DFT results

compound	space group	theory	remark	mixing energy relative to SrAg₂GeS₃Se and SrCu₂GeS₃Se in the P1 structure [meV per atom]
SrCuAgGeS₃Se	P1, #1	HSE	doubtful: it includes the strain energy of another functional's geometry	3.317